First-principles data

compound, space group, case, functional, theoretical band gap [eV], expt.
NbS2 (niobium(IV) sulfide), "R-3m, #166", "ε_[1-100] = +1.5%, uniaxial", HSE06+D3(BJ), 0.0, "unstrained NbS2 (phase not stated): band gap 0 eV (a metal, no gap)"